Relaxed structures from a DFT study of Ga on As's site at the As core of the Lomer edge dislocation in GaAs (F-43m)

They can include metastable forms and reference structures, such as a clean host or a free molecule. Learned potentials proposed many of the starting structures, and made any amorphous part.

The defect in the dipole's cell (As279Ga281), relaxed in r2SCAN:
560
Lattice="19.9079 -20.1493 -2.0116 19.9108 20.1493 1.9971 0 0 16.0337" pbc="T T T"
Ga 23.618 -0.609 -0.057
Ga 19.953 -18.002 -0.008
As 22.047 -16.562 -0.01
As 18.078 -16.509 -0.008
Ga 24.435 -12.278 -0.011
Ga 20.445 -12.245 -0.01
Ga 16.55 -12.139 -0.007
Ga 12.63 -11.985 -0.005
As 26.513 -10.878 -0.012
As 22.457 -10.805 -0.012
As 10.609 -10.687 -0.004
As 14.638 -10.681 -0.006
As 18.537 -10.748 -0.009
Ga 8.63 -6.679 -0.002
Ga 12.593 -6.682 -0.004
Ga 16.498 -6.564 -0.007
Ga 20.375 -6.457 -0.012
Ga 24.392 -6.452 -0.014
Ga 28.482 -6.37 -0.013
Ga 32.581 -6.376 -0.012
As 10.615 -5.365 -0.002
As 6.725 -5.227 -0.002
As 14.501 -5.228 -0.004
As 18.354 -5.029 -0.01
As 22.33 -5.001 -0.015
As 26.371 -4.964 -0.014
As 34.696 -4.974 -0.012
As 30.537 -4.852 -0.011
Ga 9.392 -1.243 -0.004
Ga 11.827 -1.243 -0.003
Ga 5.551 -0.823 -0.002
Ga 15.654 -0.825 -0.006
Ga 1.544 -0.743 -0.001
Ga 19.646 -0.741 -0.012
Ga 37.332 -0.698 -0.014
Ga 27.765 -0.639 -0.01
Ga 33.241 -0.614 -0.012
As 19.557 -19.403 1.996
Ga 18.296 -15.093 1.996
Ga 22.261 -15.138 1.995
As 20.332 -13.668 1.994
As 24.348 -13.733 1.993
As 16.482 -13.514 1.999
Ga 18.537 -9.353 1.994
Ga 22.462 -9.357 1.991
Ga 26.506 -9.386 1.991
Ga 30.528 -9.398 1.992
Ga 10.61 -9.342 1.999
Ga 14.628 -9.336 1.998
As 8.606 -8.021 2.003
As 12.622 -8.024 2
As 16.58 -7.932 1.997
As 20.477 -7.886 1.989
As 24.469 -7.918 1.989
As 28.516 -7.871 1.991
Ga 10.612 -4.034 2.002
Ga 6.841 -3.867 2.003
Ga 14.377 -3.872 2.002
Ga 18.151 -3.619 1.994
Ga 22.144 -3.544 1.972
Ga 26.265 -3.496 1.985
Ga 34.831 -3.517 1.992
Ga 30.525 -3.365 2.005
As 8.789 -2.517 2.002
As 12.437 -2.513 2.003
As 5.12 -2.216 2.003
As 16.098 -2.212 2
As 20.04 -2.131 1.993
As 36.996 -2.118 1.99
As 24.097 -2.046 1.95
As 28.278 -2.028 1.99
As 32.833 -2.023 1.991
Ga 8.182 1.91 2.002
Ga 13.039 1.915 2.001
Ga 4.055 2.099 2.003
Ga 17.166 2.104 2.001
Ga 25.076 2.111 1.974
Ga 21.182 2.179 2.01
Ga 35.927 2.207 1.99
Ga 28.784 2.652 1.966
Ga 32.266 2.688 1.995
As 10.613 3.11 2
As 6.241 3.47 2.001
As 14.983 3.47 2
As 19.081 3.593 2.001
As 23.076 3.647 2.019
As 26.738 3.877 1.999
As 34.289 3.938 1.996
As 30.513 4.264 1.992
Ga 8.602 7.723 2
Ga 12.632 7.722 2
Ga 16.706 7.868 1.999
Ga 20.697 7.896 1.997
Ga 24.594 7.992 1.996
Ga 28.502 8.151 1.992
As 10.617 9.246 1.999
As 14.629 9.267 1.999
As 18.686 9.336 1.999
As 22.61 9.387 1.997
As 26.501 9.462 1.996
Ga 24.642 13.58 1.996
Ga 16.764 13.682 1.999
Ga 20.773 13.669 1.998
As 18.825 15.12 1.998
As 22.786 15.108 1.997
Ga 19.951 -18.002 4
As 22.045 -16.562 3.999
As 18.076 -16.509 4
Ga 24.435 -12.278 3.996
Ga 20.445 -12.245 3.998
Ga 16.551 -12.138 4.002
Ga 12.631 -11.984 4.003
As 26.513 -10.878 3.995
As 22.457 -10.805 3.995
As 10.613 -10.683 4.005
As 14.639 -10.68 4.002
As 18.538 -10.747 3.998
Ga 8.63 -6.681 4.007
Ga 12.591 -6.686 4.006
Ga 16.498 -6.565 4.001
Ga 20.377 -6.452 3.984
Ga 24.388 -6.454 3.99
Ga 28.478 -6.372 3.995
Ga 32.588 -6.383 4
As 10.615 -5.365 4.007
As 6.726 -5.229 4.008
As 14.5 -5.23 4.007
As 18.354 -5.029 3.999
As 22.334 -4.995 3.979
As 26.364 -4.964 3.989
As 34.696 -4.975 3.995
As 30.541 -4.865 4.001
Ga 9.394 -1.24 4.005
Ga 11.828 -1.238 4.008
Ga 5.551 -0.823 4.007
Ga 15.669 -0.817 4.005
Ga 1.541 -0.743 4.008
Ga 19.692 -0.727 4.002
Ga 23.756 -0.68 3.995
Ga 37.325 -0.698 3.994
Ga 27.832 -0.631 3.997
Ga 33.233 -0.62 3.994
As 7.748 0.529 4.006
As 13.474 0.531 4.005
As 3.677 0.695 4.007
As 17.548 0.697 4.002
As 21.592 0.752 3.995
As 25.647 0.834 4.04
As 35.433 0.819 3.994
As 29.285 1.343 3.995
As 31.772 1.346 3.997
Ga 10.615 4.638 4.005
Ga 6.404 4.913 4.005
Ga 14.825 4.914 4.005
Ga 18.875 5.015 4.005
Ga 22.832 5.059 4.006
Ga 26.676 5.275 3.99
Ga 34.379 5.309 3.998
Ga 30.524 5.567 3.992
As 8.581 6.217 4.004
As 12.648 6.216 4.004
As 16.787 6.415 4.005
As 20.802 6.485 4.009
As 24.668 6.617 4.001
As 28.51 6.821 3.997
As 32.534 6.831 3.996
Ga 14.642 10.757 4.003
Ga 18.685 10.782 4.003
Ga 22.61 10.782 4.001
Ga 26.512 10.808 3.999
As 16.678 12.221 4.003
As 20.672 12.245 4.002
As 24.563 12.211 4.001
As 12.634 12.274 4.003
Ga 22.981 16.521 4.002
Ga 19.014 16.552 4.002
As 21.096 18 4.001
As 19.556 -19.403 6.005
Ga 18.295 -15.093 6.004
Ga 22.26 -15.138 6.003
As 20.332 -13.668 6.003
As 24.348 -13.732 6.001
As 16.481 -13.515 6.006
Ga 22.46 -9.357 5.998
Ga 26.503 -9.387 5.998
Ga 10.607 -9.347 6.015
Ga 14.627 -9.337 6.007
Ga 18.538 -9.349 5.999
As 8.605 -8.023 6.013
As 12.619 -8.027 6.013
As 16.579 -7.932 6.006
As 20.479 -7.882 5.992
As 24.467 -7.919 5.995
As 28.514 -7.873 5.998
Ga 10.612 -4.032 6.011
Ga 6.842 -3.866 6.011
Ga 14.381 -3.866 6.01
Ga 18.158 -3.616 6.003
Ga 22.135 -3.585 5.997
Ga 26.232 -3.516 5.998
Ga 34.83 -3.52 6
Ga 30.53 -3.368 6.001
As 8.789 -2.515 6.01
As 12.436 -2.514 6.011
As 5.119 -2.216 6.011
As 16.104 -2.213 6.007
As 20.048 -2.141 6.001
As 24.065 -2.116 5.993
As 36.994 -2.117 5.999
As 28.237 -2.027 6.004
As 32.829 -2.023 6
Ga 8.181 1.911 6.01
Ga 13.043 1.914 6.009
Ga 4.054 2.099 6.011
Ga 17.176 2.103 6.007
Ga 21.195 2.148 6.003
Ga 25.134 2.196 6.026
Ga 35.925 2.206 5.998
Ga 28.793 2.676 6
Ga 32.261 2.681 6.001
As 10.613 3.109 6.008
As 6.24 3.47 6.009
As 14.988 3.468 6.008
As 19.096 3.585 6.005
As 23.073 3.638 6.007
As 26.771 3.929 6.013
As 34.285 3.934 6.001
As 30.526 4.276 6.003
Ga 8.601 7.723 6.008
Ga 12.632 7.722 6.008
Ga 16.706 7.868 6.008
Ga 20.694 7.903 6.01
Ga 24.596 7.997 6.004
Ga 28.506 8.157 6.002
As 10.617 9.245 6.007
As 14.629 9.267 6.008
As 18.683 9.34 6.01
As 22.611 9.389 6.006
As 26.503 9.464 6.005
Ga 24.643 13.579 6.006
Ga 16.765 13.682 6.007
Ga 20.774 13.669 6.007
As 18.826 15.12 6.006
As 22.787 15.108 6.006
Ga 19.951 -18.002 8.009
As 22.045 -16.562 8.007
As 18.076 -16.509 8.009
Ga 24.434 -12.278 8.005
Ga 20.444 -12.243 8.007
Ga 16.553 -12.135 8.009
Ga 12.63 -11.985 8.017
As 26.511 -10.878 8.004
As 22.456 -10.803 8.004
As 10.608 -10.689 8.024
As 14.638 -10.68 8.013
As 18.539 -10.742 8.006
Ga 8.629 -6.68 8.018
Ga 12.592 -6.681 8.015
Ga 16.497 -6.561 8.01
Ga 20.37 -6.467 8.003
Ga 24.384 -6.463 8.002
Ga 28.475 -6.378 8.003
Ga 32.586 -6.381 8.005
As 10.612 -5.366 8.015
As 6.725 -5.228 8.016
As 14.499 -5.228 8.013
As 18.354 -5.032 8.007
As 22.32 -5.023 7.999
As 26.363 -4.974 8.001
As 34.695 -4.974 8.005
As 30.532 -4.86 8.005
Ga 9.394 -1.238 8.013
Ga 11.829 -1.238 8.015
Ga 5.551 -0.823 8.015
Ga 15.673 -0.818 8.011
Ga 1.54 -0.743 8.016
Ga 19.694 -0.736 8.007
Ga 23.739 -0.696 7.998
Ga 37.324 -0.699 8.003
Ga 27.832 -0.627 8.007
Ga 33.232 -0.621 8.005
As 7.747 0.529 8.014
As 13.477 0.53 8.012
As 3.677 0.695 8.016
As 17.552 0.696 8.009
As 21.59 0.747 8.005
As 25.635 0.812 8.013
As 35.431 0.819 8.003
As 29.286 1.344 8.009
As 31.773 1.346 8.008
Ga 10.615 4.637 8.012
Ga 6.403 4.913 8.013
Ga 14.827 4.912 8.011
Ga 18.881 5.008 8.009
Ga 22.846 5.048 8.01
Ga 26.682 5.3 8.016
Ga 34.377 5.306 8.006
Ga 30.529 5.571 8.009
As 8.581 6.217 8.012
As 12.649 6.215 8.011
As 16.793 6.411 8.011
As 20.811 6.476 8.011
As 24.666 6.624 8.012
As 28.518 6.832 8.013
As 32.537 6.835 8.007
Ga 10.619 10.75 8.011
Ga 14.642 10.755 8.013
Ga 18.683 10.785 8.012
Ga 22.612 10.78 8.012
Ga 26.513 10.807 8.011
As 16.676 12.223 8.012
As 20.673 12.244 8.011
As 24.564 12.21 8.011
As 12.635 12.27 8.014
Ga 22.98 16.521 8.01
Ga 19.012 16.552 8.011
As 21.094 18 8.009
As 19.556 -19.403 10.013
Ga 18.295 -15.093 10.013
Ga 22.26 -15.138 10.011
As 20.332 -13.667 10.011
As 24.347 -13.732 10.01
As 16.482 -13.512 10.012
Ga 18.536 -9.352 10.014
Ga 22.46 -9.359 10.01
Ga 26.504 -9.389 10.008
Ga 10.609 -9.342 10.024
Ga 14.627 -9.335 10.016
As 8.604 -8.022 10.022
As 12.62 -8.024 10.019
As 16.579 -7.931 10.014
As 20.476 -7.887 10.012
As 24.467 -7.921 10.009
As 28.515 -7.874 10.008
Ga 10.612 -4.032 10.018
Ga 6.841 -3.865 10.02
Ga 14.382 -3.864 10.016
Ga 18.158 -3.617 10.01
Ga 22.133 -3.589 10.003
Ga 26.232 -3.519 10.005
Ga 34.83 -3.519 10.01
Ga 30.53 -3.369 10.009
As 8.789 -2.515 10.017
As 12.436 -2.514 10.019
As 5.119 -2.216 10.019
As 16.105 -2.213 10.014
As 20.048 -2.143 10.011
As 24.063 -2.122 9.997
As 36.993 -2.117 10.008
As 28.237 -2.03 10.008
As 32.829 -2.023 10.01
Ga 8.181 1.911 10.018
Ga 13.043 1.913 10.015
Ga 4.054 2.099 10.019
Ga 17.175 2.102 10.012
Ga 21.193 2.147 10.01
Ga 25.131 2.193 10.001
Ga 35.925 2.206 10.008
Ga 28.793 2.673 10.021
Ga 32.261 2.68 10.015
As 10.613 3.109 10.016
As 6.24 3.47 10.017
As 14.987 3.468 10.015
As 19.095 3.585 10.014
As 23.071 3.636 10.015
As 26.769 3.924 10.02
As 34.284 3.934 10.01
As 30.525 4.274 10.014
Ga 8.6 7.723 10.015
Ga 12.632 7.721 10.015
Ga 16.706 7.867 10.013
Ga 20.694 7.902 10.012
Ga 24.597 7.993 10.021
Ga 28.501 8.149 10.026
As 10.616 9.245 10.015
As 14.63 9.264 10.015
As 18.683 9.339 10.014
As 22.611 9.386 10.018
As 26.502 9.461 10.019
Ga 24.642 13.58 10.015
Ga 16.764 13.681 10.016
Ga 20.774 13.669 10.015
As 18.825 15.12 10.015
As 22.786 15.108 10.014
Ga 19.952 -18.001 12.017
As 22.046 -16.562 12.015
As 18.077 -16.508 12.017
Ga 24.435 -12.278 12.014
Ga 20.445 -12.245 12.016
Ga 16.55 -12.138 12.019
Ga 12.63 -11.984 12.023
As 26.512 -10.878 12.013
As 22.456 -10.805 12.014
As 10.608 -10.687 12.026
As 14.638 -10.681 12.02
As 18.537 -10.747 12.017
Ga 8.63 -6.679 12.025
Ga 12.594 -6.681 12.022
Ga 16.497 -6.563 12.019
Ga 20.373 -6.46 12.019
Ga 24.388 -6.458 12.014
Ga 28.478 -6.375 12.011
Ga 32.588 -6.384 12.009
As 10.613 -5.366 12.022
As 6.725 -5.228 12.024
As 14.5 -5.227 12.02
As 18.354 -5.031 12.015
As 22.328 -5.009 12.016
As 26.365 -4.969 12.013
As 34.696 -4.975 12.014
As 30.54 -4.867 12.009
Ga 9.394 -1.238 12.02
Ga 11.828 -1.238 12.021
Ga 5.55 -0.823 12.023
Ga 15.669 -0.818 12.016
Ga 1.54 -0.743 12.024
Ga 19.69 -0.728 12.01
Ga 23.75 -0.692 11.993
Ga 37.324 -0.698 12.012
Ga 27.834 -0.636 12.018
Ga 33.232 -0.621 12.017
As 7.747 0.53 12.022
As 13.475 0.531 12.02
As 3.677 0.696 12.024
As 17.547 0.698 12.017
As 21.59 0.751 12.016
As 25.642 0.822 11.986
As 35.432 0.819 12.012
As 29.285 1.339 12.025
As 31.772 1.345 12.019
Ga 10.614 4.637 12.019
Ga 6.403 4.913 12.021
Ga 14.823 4.913 12.018
Ga 18.872 5.015 12.014
Ga 22.83 5.056 12.015
Ga 34.379 5.309 12.012
Ga 30.522 5.564 12.025
As 8.58 6.217 12.02
As 12.647 6.216 12.019
As 16.785 6.416 12.017
As 20.8 6.483 12.014
As 24.668 6.611 12.027
As 28.501 6.807 12.033
As 32.532 6.83 12.018
Ga 10.62 10.749 12.019
Ga 14.643 10.754 12.018
Ga 18.685 10.781 12.02
Ga 22.61 10.782 12.021
Ga 26.512 10.808 12.022
As 16.678 12.22 12.02
As 20.671 12.245 12.019
As 24.562 12.21 12.019
As 12.636 12.269 12.018
Ga 22.98 16.521 12.018
Ga 19.012 16.552 12.019
As 21.094 18.001 12.017
Ga 26.666 5.253 12.053
As 19.561 -19.402 14.022
Ga 18.295 -15.093 14.021
Ga 22.261 -15.138 14.02
As 20.332 -13.668 14.02
As 24.348 -13.733 14.018
As 16.48 -13.515 14.023
Ga 18.537 -9.353 14.022
Ga 22.461 -9.358 14.018
Ga 26.506 -9.386 14.017
Ga 10.61 -9.342 14.028
Ga 14.627 -9.336 14.024
As 8.604 -8.022 14.029
As 12.621 -8.024 14.025
As 16.579 -7.932 14.023
As 20.477 -7.887 14.02
As 24.469 -7.918 14.018
As 28.516 -7.871 14.017
Ga 10.613 -4.034 14.025
Ga 6.841 -3.865 14.028
Ga 14.379 -3.868 14.024
Ga 18.151 -3.619 14.018
Ga 22.133 -3.564 14.019
Ga 26.265 -3.504 14.016
Ga 34.83 -3.517 14.018
Ga 30.524 -3.366 14.006
As 8.79 -2.516 14.023
As 12.436 -2.513 14.026
As 5.119 -2.215 14.028
As 16.1 -2.211 14.022
As 20.04 -2.135 14.017
As 24.083 -2.08 14.021
As 36.996 -2.118 14.016
As 28.276 -2.031 14.025
As 32.832 -2.023 14.02
Ga 8.181 1.91 14.026
Ga 13.037 1.914 14.023
Ga 4.054 2.099 14.028
Ga 17.162 2.103 14.018
Ga 21.17 2.18 14.001
Ga 35.926 2.208 14.016
Ga 32.264 2.687 14.022
As 10.611 3.111 14.024
As 6.24 3.47 14.026
As 14.98 3.47 14.023
As 19.074 3.595 14.018
As 23.069 3.643 14.007
As 34.287 3.938 14.014
As 30.508 4.261 14.026
Ga 8.601 7.723 14.025
Ga 12.632 7.721 14.024
Ga 16.706 7.868 14.023
Ga 20.697 7.896 14.025
Ga 24.594 7.992 14.028
Ga 28.501 8.15 14.029
As 10.617 9.245 14.024
As 14.629 9.266 14.024
As 18.685 9.336 14.025
As 22.61 9.386 14.024
As 26.5 9.461 14.025
Ga 24.642 13.581 14.023
Ga 16.765 13.681 14.024
Ga 20.773 13.669 14.023
As 18.826 15.12 14.023
As 22.786 15.108 14.022
Ga 25.042 2.077 14.052
Ga 28.784 2.644 14.057
As 26.723 3.843 14.055
As 7.748 0.529 16.031
As 13.468 0.532 16.029
As 3.679 0.696 16.032
As 17.528 0.701 16.027
As 21.52 0.785 16.019
As 35.443 0.818 16.02
As 29.313 1.277 16.029
As 31.8 1.354 16.026
Ga 10.614 4.638 16.029
Ga 6.404 4.913 16.03
Ga 14.824 4.913 16.029
Ga 18.875 5.015 16.027
Ga 22.844 5.035 16.03
Ga 26.665 5.254 16.034
Ga 34.377 5.306 16.022
Ga 30.524 5.565 16.025
As 8.581 6.217 16.029
As 12.647 6.217 16.029
As 16.787 6.415 16.028
As 20.811 6.472 16.028
As 24.665 6.612 16.029
As 28.5 6.806 16.027
As 32.533 6.83 16.023
Ga 10.62 10.751 16.028
Ga 14.641 10.757 16.029
Ga 18.685 10.782 16.028
Ga 22.61 10.781 16.027
Ga 26.512 10.809 16.027
As 16.678 12.221 16.028
As 20.671 12.245 16.027
As 24.562 12.211 16.026
As 12.634 12.274 16.029
Ga 22.981 16.521 16.026
Ga 19.013 16.552 16.027
As 21.095 18.001 16.026
Ga 25.712 0.802 16.053
